Task: estimate the TASK result for tetragonal Al$_2$SrTe$_4$ (P4/nbm, No. 125).
Answer: electron band mass 0.32 m_0

Task: estimate the r²SCAN result for orthorhombic Al$_2$GeO$_5$ (Cmcm, No. 63).
Answer: electron band mass 0.46 m_0

Q: What does r2SCAN+D3(BJ) give for a sheet of orthorhombic At$_3$La (Cmcm, No. 63) (2 layers thick) (remark: doubtful)?
A: The electron band mass is 1.26 m_0.

Q: What does mBJ give for tetragonal GeO$_5$Sc$_2$ (I4$_1$/amd, No. 141)?
A: The electron band mass is 0.78 m_0.

Q: What does GGA-PBEsol give for Ti2GeO6 (C222) (remark: doubtful)?
A: The electron band mass is 1.58 m_0.

Q: What does r²SCAN give for monoclinic Ag$_2$Ba$_2$Se$_5$Th (C2/m, No. 12)?
A: The electron band mass is 0.54 m_0.

Task: estimate the HISS result for cubic Br$_6$Cs$_2$Mn (Fm-3m, No. 225).
Answer: electron band mass 0.66 m_0

Task: estimate the r2SCAN+rVV10 result for HgZn3STe3 (Amm2).
Answer: electron band mass 0.08 m_0

Task: estimate the HSE result for trigonal Al$_2$As$_3$GaIn$_3$Sb$_3$ (P31m, No. 157).
Answer: electron band mass 0.06 m_0

Task: estimate the GGA-PBEsol result for Zn12SiGe5O24 (P1).
Answer: electron band mass 0.29 m_0

Task: estimate the mTASK result for orthorhombic Ag$_2$SiTe$_3$ (Cmc2$_1$, No. 36).
Answer: electron band mass 0.20 m_0

Q: What does r2SCAN+rVV10 give for rhombohedral F$_5$H$_3$Lu$_8$O$_8$ (R3m, No. 160)?
A: The electron band mass is 1.66 m_0.

Task: estimate the LDA result for cubic Be$_3$HgS$_4$ (P-43m, No. 215).
Answer: electron band mass 0.20 m_0

Task: estimate the SOGGA result for trigonal Br$_6$Cs$_2$MnSr (P-3m1, No. 164).
Answer: electron band mass 2.48 m_0

Task: estimate the GGA-PBEsol result for trigonal CdPb$_2$STe$_2$ (P-3m1, No. 164) (remark: doubtful: the gap is so narrow that the bands may be inverted).
Answer: electron band mass 0.19 m_0

Q: What does rVV10 give for a sheet of monoclinic Br$_2$NbSe$_2$ (C2/m, No. 12) (1-layer-thick film)?
A: The electron band mass is 1.00 m_0.

Q: What does GGA-PBEsol give for Mg4TeS3 (Cm)?
A: The electron band mass is 0.25 m_0.

Task: estimate the rev-vdW-DF2 result for a sheet of Hf2ZrS3Se3 (P31m) (2 layers).
Answer: electron band mass 0.42 m_0

Q: What does rVV10 give for monoclinic Ge$_2$O$_4$SnZn (Pm, No. 6)?
A: The electron band mass is 0.62 m_0.

Task: estimate the rMS-RPBEl result for orthorhombic AuBaTe$_3$Y (Cmcm, No. 63).
Answer: electron band mass 0.82 m_0

Task: estimate the HSE06+D3(BJ) result for a sheet of trigonal BiGeTe$_3$ (P-31m, No. 162) (1-layer-thick film).
Answer: electron band mass 0.12 m_0

Q: What does GGA-PBEsol give for NaAcPb2Se2S2 (Imm2)?
A: The electron band mass is 0.30 m_0.

Task: estimate the GGA-PBEsol result for monoclinic Al$_2$GeMgO$_6$ (C2/c, No. 15).
Answer: electron band mass 0.42 m_0

Q: What does HSE give for cubic ordered Mg$_{0.25}$Cd$_{0.75}$Se (P-43m, No. 215)?
A: The electron band mass is 0.14 m_0.